Simulation summary

orthorhombic V5Pt in #65; HISS; volume: 13.1 Å³ per atom
tetragonal NaIn2SbTe2 in #119; PET-OMAD-S (machine-learned potential); shear modulus (Hill average): 6.64 GPa; Young's modulus (Hill average): 18.40 GPa; elastic constant C11: 47.04 GPa; elastic constant C12: 11.85 GPa; elastic constant C13: 21.73 GPa; elastic constant C33: 38.89 GPa
rhombohedral AuLaO2 in #166, same cell size and shape as AgLaO2; r²SCAN (remark: without LO-TO splitting); highest zone-center phonon frequency: 611 cm⁻¹
wurtzite BeTe; DD-r²SCANH; calculated band gap: 3.23 eV [experimental value: BeTe (F-43m): band gap = 2.8 eV]